{"compound": "a-HfO2 slab with 6.7 surface OH per nm²", "system": "tris(methylcyclopentadienyl)yttrium adsorbed on a full inhibitor layer of (dimethylamino)trimethylsilane (bound by SiMe3(NMe2) + H* → SiC3H9* + C2H7N; 2.5 per nm²), less one molecule per cell,, A = 1.19 nm² per cell", "method": "optB88-vdW//r2SCAN+rVV10", "remark": "not checked against measurements; one patch of a glass that a learned potential made", "molecular adsorption energy (negative if bound) [eV]": -1.36}